Calculated properties

formula	symmetry	system	method	remark	result
LiMoOP	Pmma	-	PET-MAD-S 1.6 (machine-learned potential)	-	volume 14.2 Å³ per atom
AgH<sub>4</sub>NTe<sub>4</sub>W	I-4	-	r2SCAN+D3(BJ)	-	formation energy -0.13 eV per atom
As<sub>2</sub>Se<sub>3</sub>	-	isolated sheet, +1.2% equibiaxial in-plane strain	DFT-PBEsol	-	electron affinity 4.60 eV
CdSnO2	Pmm2	at 8 GPa	rVV10	-	mean electron effective mass 0.29 electron masses
SrAl2P2	P63/mmc	-	DFT-PBEsol	-	lowest optical phonon at the zone centre (negative if imaginary) 52.06 cm⁻¹
Hg<sub>2</sub>MgTe<sub>5</sub>Zn<sub>2</sub>	C222<sub>1</sub>	-	DFT-PBEsol	doubtful: it relaxed to a cell whose proportions differ from the given one's by over 8%	mean electron effective mass 0.04 electron masses
CuIrNb<sub>2</sub>Ti<sub>2</sub>	P4/mmm	-	DFT-HSE06	-	lowest optical phonon at the zone centre (negative if imaginary) 102.8 cm⁻¹
CsKSeTe	P3m1	+1.2% [11-20] uniaxial strain	DFT (LDA)	-	mean electron effective mass 0.24 electron masses